First-principles data

tetragonal Nb₂Se in No. 129 | r2SCAN+rVV10 | elastic tensor component C11 251 GPa | elastic tensor component C12 116 GPa | elastic tensor component C13 28.0 GPa | elastic tensor component C33 74.2 GPa | elastic tensor component C44 24.4 GPa | elastic tensor component C66 95.4 GPa